crystal & symmetry & system & functional & remark & result \\
\hline
Pd6MgIn & Cmmm & - & PET-OMAD-S (machine-learned potential) & - & cell volume per atom 15.3 Å^3/atom \\
NbTaGa2Sr2O10 & P-1 & - & mBJ & doubtful & conduction-band effective mass 1.46 mₑ \\
MgGeN2 & P21/c & (010) slab, 9.8 Å film & GGA-PBEsol & - & EA 3.35 eV \\
SnAg2CaS4 & I-42m & - & r2SCAN+D3(BJ)-ATM & doubtful: it includes the strain energy of another functional's geometry & formation enthalpy -0.86 eV per atom \\
Ni5Ir4 & I4/mmm & (110) slab, 22.0 Å film & r²SCAN & - & density of states within about 0.2 eV of the Fermi energy 1.485 states/eV per atom \\
YAu4Zn3 & R-3m & (10-10) surface, 6.4 Å film & GGA-PBEsol & - & mean distance to the closest neighbouring atom 2.652 angstrom; geometric slab thickness excluding atomic radii 5.697 angstrom; closest atom–atom distance 2.518 angstrom \\
TaMo2VS8 & Pmm2 & substitutional Nb on the Mo site (Nb_Mo) (site 2 of 2), 1 in 4 & rVV10 & - & density of states within about 0.4 eV of the Fermi energy 0.588 states/eV per atom \\
RhNaRb2Br6 & P-3m1 & neutral vacancy on the Rb sublattice (V_Rb), 30-atom cell, from the pure elements & r2SCAN+rVV10 & - & formation energy E_f 4.97 eV \\
MnFrSb & P4/nmm & substitutional Ge on the Sb site (Ge_Sb), 1 in 8 & r2SCAN+rVV10 & - & total spin moment ms of the cell 0.966 μB; highest spin magnetic moment among all atomic sites 4.379 μB \\
Hf2Se3 & C2/c & (010) slab, 5.6 Å film & GGA-PBEsol & - & work function φ 3.97 eV \\
Pt2PdZn4 & I4/mmm & Cd substituting for Zn, 1 in 16 & r2SCAN+SOC & doubtful: it includes the strain energy of another functional's geometry & substitutional energy 0.50 eV \\
ZnRh2Hf & Fm-3m & substitutional Cu on the Rh site (Cu_Rh), 1 in 16 & r²SCAN & - & unit cell dimension a 6.226 angstrom; average bond length at the dopant site (8 nearest neighbors) 2.681 angstrom; change in average atomic volume -0.073 % \\